Computed values

amorphous In-Ga-Zn oxide (In:Ga:Zn = 1:1:2), O atom (bonded to 1 In, 2 Ga and 1 Zn; 3.14 Å from the defect) at an O vacancy holding one H (charge -1; as H on metal; the missing O was bonded to 1 In and 2 Zn; nearest metals Zn at 1.6 Å, Zn at 1.9 Å, In at 2.0 Å, Zn at 3.0 Å and Zn at 3.1 Å) by LAK on r2SCAN geometries (remark: such values missed their lab check; a learned potential made the glass; it may ionize in a larger cell; metals trap two of the electrons, and in HSE06 such forms are almost never as stable as charge +1) => ¹⁷O quadrupole coupling C_Q (eQV_zz/h) 3.12 MHz
CaF2 in No. 225, F self-interstitial, charge -1, atom: F with 8 F at 2.50 to 2.51 Å and 6 Ca at 2.59 Å, part of the defect by DFT (r2SCAN) => net Bader charge on F in the ground state -0.84 e, defect-induced change in the Bader charge on fluorine 0.01 e
In_Sn point defect in unsupported puckered 2D SnS by dielectric-dependent range-separated hybrid r2SCAN (remark: one charge is never the lowest in HSE06 (negative U); such values missed their lab check) => (0/+) level relative to the valence band maximum 1.40 eV, (0/+) level's depth below the conduction band minimum 1.69 eV, vacuum-referenced (+1/0) charge transition level -4.27 eV, (-/0) level relative to the valence band maximum 1.48 eV, (-/0) level's depth below the conduction band minimum 1.60 eV, vacuum-referenced (0/-1) charge transition level -4.19 eV
α-Al2O3 in R-3c, P on Al's site, net spin 0 μB at charge 0 and 1 μB at charge -1 by DD-r2SCAN (remark: such values missed their lab check) => relaxation energy in charge state 0, from the equilibrium geometry of charge state -1 2.62 eV, Huang–Rhys S of the final charge state 0 after a vertical transition at the geometry of charge state -1 45, effective vibrational energy ħΩ of the charge 0 state along the 0/-1 configuration coordinate 53 meV, effective vibrational energy ħΩ of the charge -1 state along the 0/-1 configuration coordinate 45 meV, FWHM at 0 K of the luminescence from hole capture by a centre of charge -1 0.60 eV
conversion of NH3* + Cl* into NH2* + HCl* on the Si-terminated PtSi(011) slab (bulk cell with b < a < c) by r2SCAN+rVV10//rev-vdW-DF2 (remark: the same calculation in rev-vdW-DF2 missed its lab check) => activation energy relative to the separately adsorbed reactants 1.55 eV
bare Pt(111), one impact of a neutral 14.3 eV Xe atom, incident at 45° from the normal, on a line that passes 1.59 Å from Pt at the top and 1.69 Å from Pt at the top, slab at 0 K, depths below the host's highest atom, negative above it by r2SCAN molecular dynamics (remark: one trajectory, not a mean) => projectile depth d(t = 1.3 fs) -4.23 Å, projectile depth d(t = 16.5 fs) -3.73 Å, projectile depth d(t = 30.6 fs) -3.27 Å, projectile depth d(t = 44.8 fs) -2.81 Å, projectile depth d(t = 59.1 fs) -2.35 Å, projectile depth d(t = 74 fs) -1.92 Å
N vacancy near the interface of Al0.25Ga0.75N strained in-plane to the GaN(0001) lattice, 1.0 Å inside Al0.25Ga0.75N, measured from interface 1 with the Ga-polar (0001) face of GaN, bonded to 4 Ga by HISS (remark: one site in one model; the same calculation in HSE06 missed its lab check) => thermodynamic charge-state transition energy (+3/+1) from the valence band top of GaN 0.91 eV, thermodynamic charge-state transition energy (+1/0) from the valence band top of GaN 3.65 eV, thermodynamic charge-state transition energy (0/-1) from the valence band top of GaN 3.70 eV
WC in No. 187, unsupported (11-20) film with a thickness of 1.75 nm, made, at 300 K, for charge transport in the [1-100] direction in a slab of 12 atomic planes by PBEsol on rescaled r2SCAN geometries (remark: not checked against measurements; functionals differ widely on its moments) => ballistic conductance divided by width (G_b/W) 6.48 G₀/nm, area-specific ballistic conductance G_bal/A 0.288 ×10¹⁵ S/m², specific ballistic conductance (G/A) divided by its bulk value 0.951, electrical conductivity normalized to the bulk value for the same constant relaxation time 0.667
reaction Mo(cyclo[CCHCHCHCH])CpCl2* → MoCpCl2* + cyclo[CCHCHCHCH]* on Mo(110) by rev-vdW-DF2 => r(Mo···C) of the scissile bond in the transition structure 3.70 Å, transition-state imaginary-mode wavenumber with immobile slab atoms, sign dropped 67 cm^-1, Bader charge on the adsorbate in the transition state (net) -2.55 e, zero-point vibrational energy correction to the forward reaction barrier -0.02 eV
OH adsorbed on bare bixbyite-structured Y2O3(111), undissociated, 0.52 molecules/nm² by rev-vdW-DF2//r2SCAN+rVV10 (remark: not checked against measurements) => adsorption energy, defined as E(adsorbate/surface) − E(surface) − E(free adsorbate) -2.60 eV
dissociative (e,2e) ionization of gas-phase PtO(OH) to OH⁺ and neutral PtO by ωB97M-V//ωB97X-D3(BJ) (remark: not checked against measurements) => E_th (thermochemical, 0 K) 16.34 eV
isolated neutral Se–Ta atom pair, stationary Se atom bombarded by Ta at the stated lab energy, classical treatment, repulsive wall only, lowest state found by scalar-relativistic r2SCAN (remark: not checked against measurements) => nuclear stopping cross section at 329 eV 665 eV Å², nuclear stopping cross section at 987 eV 1270 eV Å², nuclear stopping cross section at 3291 eV 2380 eV Å², nuclear stopping cross section at 9874 eV 4010 eV Å²
gas-phase reaction Ta(NtBu)H3 → Ta(NtBu)H2 + H by a collision-limit estimate on ωB97M(2)//PBE0-D3(BJ) (remark: not checked against measurements) => log10 k_∞ (s⁻¹), upper bound, 200 °C -20.1, log10 k_∞ (s⁻¹), upper bound, 300 °C -13.5, log10 k_∞ (s⁻¹), upper bound, 400 °C -9.0
fragmentation of adsorbed SiH3SiH into SiH3 and SiH adspecies on Si-terminated Mo5Si3(110) by optB88-vdW//rev-vdW-DF2 (remark: not checked against measurements) => reaction energy for separately adsorbed reactants and products -0.65 eV
pristine NiAl(110), intact adsorbed C2H2, 1.08 nm⁻² coverage by r2SCAN on r2SCAN+rVV10 geometries => work function Φ of the adsorbate/substrate system 4.46 eV
hydrogenated amorphous silicon carbon nitride (SiCN:H) with 39 at.% H (model composition Si36N22C28H54), reaction Si-N + H2O → Si-OH + H-N of one molecule with one Si-N bond, one bond picked for low TS energy, r = 1.75 Å, attacked Si coordination: 1 H + 3 N, leaving N coordination: 3 Si (113°, 122° to the bond) by transition-state theory on r2SCAN+rVV10 (remark: not checked against measurements; the glass is a bond-switching model; the highest of 2 saddles; no tunnelling or back reaction) => log10 of the attempt frequency in s⁻¹ at 25 °C, including the zero-point energy factor 12.4, log10 of the rate constant in s⁻¹ from the pre-reaction complex at 400 °C 4.8, common logarithm of the rate per bond in s⁻¹ at sorption equilibrium with 1 bar of gas at 400 °C 1.5, log10 of the attempt frequency in s⁻¹ at 400 °C, including the zero-point energy factor 11.4, log10 of the rate constant in s⁻¹ from the pre-reaction complex at 900 °C 7.3, common logarithm of the rate per bond in s⁻¹ at sorption equilibrium with 1 bar of gas at 900 °C 3.2
hexagonal GaN, Cr-for-Ga substitution, M_tot = 2 μ_B at q = +1, M_tot = 3 μ_B at q = 0 by HSE06 + one-dimensional multiphonon theory (remark: such values missed their lab check badly, and real capture can be far faster) => direct nonradiative multiphonon hole capture cross section at T = 300 K, initial charge state 0 6.4e-20 cm², direct nonradiative multiphonon hole capture cross section at T = 150 K, initial charge state 0 3.2e-20 cm², direct nonradiative multiphonon hole capture cross section at T = 450 K, initial charge state 0 2.1e-19 cm², C_p (300 K, direct multiphonon capture, defect charge q = 0 before capture) 6.4e-13 cm³/s, activation energy of the hole capture cross section near 300 K for charge state 0 0.06 eV
hydroxylated monoclinic ZrO2(-111), with 4.5 bridging OH per nm², C atom (in C4H10O3P; bonded to 3 H and C) of reacted BuPO3H2 (split into C4H10O3P (on Zr) and H (on O)), coverage 0.75 per nm² by r2SCAN+rVV10 (remark: other products may be lower) => internuclear distance of the carbon-hydrogen bond 1.09 Å, bond length d(C-C) 1.52 Å, z coordinate relative to the highest non-hydrogen atom of the slab without adsorbate 3.3 Å
Ta at the Ru(0001)/O-terminated α-quartz SiO2(0001) coincidence interface, most favorable segregation site, 1 solute per 0.82 nm², supercell with 13:4 surface cells, rotation angle 13.9°, in-plane strains in SiO2 of -0.9% and -0.9% by DFT (r2SCAN) (remark: an idealized interface, with no sites tried inside the SiO2; a lower, rearranged form isn't counted) => nearest O neighbor distance of the Ta solute 2.03 Å, nearest Ru neighbor distance of the Ta solute 2.61 Å, q_Bader of the Ta solute 1.80 e, Voronoi atomic volume of segregated Ta 14.0 Å³
the reaction 2 TaI5(g) + 11 [Al(CH3)2Cl]2(g) → Ta2Al(s) + 10 Al(CH3)2I(g) + 11 Al(CH3)Cl2(g) + 13 CH3(g) by ωB97M(2) with measured sublimation enthalpies and rev-vdW-DF2's formation energy of the solid (remark: the same calculation in ωB97M-V missed its lab check) => ΔH_r at 298 K 33.99 eV
near-interfacial O_i defect in a SiO2/Si3N4 stack, depth of 2.4 Å in amorphous Si3N4 from interface 1, 2 Si neighbor(s) in charge state 0, 2 Si neighbor(s) in charge state -2 by hybrid DFT (HSE06) (remark: one site in one model; this method missed its lab check; includes rebonding) => offset ΔQ of the potential energy minima in the configuration coordinate diagram, 0/-2 8.9 amu^½ Å
fluorosilicate glass (SiOF) with 7% F (modelled as Si36F8O68), reaction Si-F + H2O → Si-OH + HF of one molecule with one Si-F bond, at one 1.58 Å bond picked for a low product, with the attacked Si bonded to 1 F and 3 O, and the leaving F to 1 Si, before the molecule comes by r2SCAN+rVV10 (remark: the glass is a bond-switching model) => net charge on the attacked Si by Bader partitioning 3.28 e, Bader charge on the leaving F atom -0.84 e
amorphous ternary oxide containing indium and gallium in a mole ratio of 1 to 5, O atom (of those within 4 Å) whose 1s level changes most at an O vacancy holding one H (charge +1) by r2SCAN ΔSCF (remark: not checked against measurements; a learned potential made the glass; without the cell's charged background, about 0.2 eV higher per unit of positive charge; some sites include a lasting rearrangement of the glass) => site-averaged O 1s CLS (6 sites, site BE minus mean O BE in the defect-free film) 0.27 eV, E_b(O 1s, lowest of 6 sites) − E_b(O 1s, defect-free film mean) -0.51 eV, highest of 6 site-resolved oxygen 1s binding-energy shifts, with the oxygen mean in the defect-free film taken as zero 0.61 eV
HfCl4 adsorbed on graphite(0001), coverage 0.77 per nm², intact by r2SCAN+rVV10 => closest nonbonded contact between adsorbate Hf and surface C 4.05 Å, largest change in Hf-Cl bond length on adsorption 0.003 Å